rev-vdW-DF2 run on reaction Ir(cod)(Cp)* + O* → Ir(cyclo[CCH2CH2CHCHCH2CH2CH])(Cp)* + OH* on Ir(211) precovered with 7.7 O per nm², 1.82 nm² cell, cod: 1,5-cyclooctadiene (remark: this method missed its lab check on clean surfaces' barriers; the clean surface was searched harder than the layer; it binds differently on the clean surface; the clean surface's cell may differ in width) finished: E_TS(covered) − E_TS(clean), both relative to the gas phase = 1.89 eV
RPBE//rev-vdW-DF2 run on bond-breaking step HCOOH* → HCO* + OH* on Ru(10-15) with a pre-adsorbed PhEt layer of 1.8 nm⁻², 1.69 nm² cell, PhEt: ethylbenzene (remark: the clean surface's cell may differ in width) finished: E_TS(covered) − E_TS(clean), both relative to the gas phase = 0.33 eV